DFT results

r²SCAN run on ThRhSi (P63/mmc) finished: calculated bandgap = 0.00 eV
r²SCAN run on B2TeO6 (P21/c) finished: cell volume per atom = 10.9 Å³ per atom